First-principles data

amorphous phase of InGaZnO₄ (3 K/ps quench), Zn atom (neighbours O at 1.87, 1.92 and 2.01 Å; H at 1.65 Å; nearest metal Zn at 2.87 Å; 1.65 Å from the defect) at an O vacancy holding two H (charge 0; as two H on metals; the missing O was bonded to 2 In, 1 Ga and 1 Zn; nearest metals Ga at 1.7 Å, Zn at 2.0 Å, In at 2.2 Å, In at 2.6 Å and Zn at 3.3 Å) | r2SCAN meta-GGA (remark: such values missed their lab check; a learned potential made the glass) | C_Q(⁶⁷Zn): -21.8 MHz | quadrupolar asymmetry parameter ηQ: 0.75